[HSEsol] Ba2InPbP, (010) film, about 10 Å thick (on the ordered crystal's own axes) (remark: doubtful: this k-mesh is coarse for a metal): electron affinity = 3.0 eV
[HISS] F6FeLiRa [P312], (11-20) surface, film 8.0 angstroms in thickness: electron affinity = 3.6 eV
[r2SCAN+D3(BJ)] Al6P5Sb [C2], (100) surface, 17.7 Å film: electron affinity = 4.4 eV
[HISS+SOC] Ag2Se [Pnma], (010) surface, film 7.2 angstroms in thickness: electron affinity = 4.5 eV
[HSE06 hybrid DFT] Na2Se4TaV [P-6m2], (11-20) surface, film 8.6 angstroms in thickness: electron affinity = 4.2 eV
[HSE06 hybrid DFT] Co2Ge3O8 [C2/m], (100) surface, film 4.8 angstroms in thickness: electron affinity = 2.5 eV
[HSE06 hybrid DFT] BaSiZn [P6_3/mmc], (11-20) surface, film 6.4 angstroms in thickness (remark: doubtful): electron affinity = 3.1 eV
[DFT (PBEsol)] OSrTeZn [P6_3mc], (11-20) surface, film 4.2 angstroms in thickness: electron affinity = 2.2 eV
[r2SCAN+SOC] Ba2HgPSb [P2_1/m], (010) surface, film 11.7 angstroms in thickness: electron affinity = 3.0 eV
[r2SCAN meta-GGA] HfO4Zn2 [Pbam], (010) surface, film 14.4 angstroms in thickness: electron affinity = 2.8 eV
[r2SCAN meta-GGA] B-O5Ta2 [C2/c], (001) surface, film 13.4 angstroms in thickness: electron affinity = 5.5 eV [lab value: O5Ta2 (phase not stated): electron affinity = 3.2 eV]
[r2SCAN+D3(BJ)] IScTe [Pmmn], sheet, 3L: electron affinity = 4.5 eV
[DFT (PBEsol)] AgBSe2, (110) film, approximately 8 Å thick, indexed in the ordered unit cell, with Te on the outermost Se sites: electron affinity = 3.9 eV
[MS-PBEl] B2Ba2CaS6 [C2/m], (100) surface, film 5.0 angstroms in thickness: electron affinity = 1.3 eV
[DFT-LDA] AsNa2Tl [P2_1/m], (010) surface, film 6.8 angstroms in thickness: electron affinity = 2.8 eV
[DFT (PBEsol)] Cd2CuInSe4 [Cm], (010) surface, film 10.5 angstroms in thickness: electron affinity = 4.5 eV
[r2SCAN+D3(BJ)] Ga3AlBAs5 [Cm], (010) surface, 7.7 Å film: electron affinity = 4.2 eV
[TASK] AsP3, tellurium-on-arsenic substitution in a sheet, substitution level 1/12 (remark: doubtful): electron affinity = 4.1 eV
[r2SCAN meta-GGA] CrO4Sc [I4_1/amd], (110) surface, film 9.5 angstroms in thickness: electron affinity = 5.1 eV
[DFT (PBEsol)] PRbS3 [Immm], (110) surface, film 5.4 angstroms in thickness: electron affinity = 3.3 eV
[MVS] OsTe2, (010) film, ca. 13 Å thick: electron affinity = 4.8 eV
[r2SCAN meta-GGA] O6TaTi2 [P4_2/mnm], (001) surface, film 8.9 angstroms in thickness: electron affinity = 3.4 eV
[SCAN+rVV10] IrSb2 [P21/c], (010) surface, 6.6 Å film: electron affinity = 4.6 eV
[r2SCAN meta-GGA] N2TeZr2 [P6_3/mmc], (11-20) surface, film 3.7 angstroms in thickness: electron affinity = 4.5 eV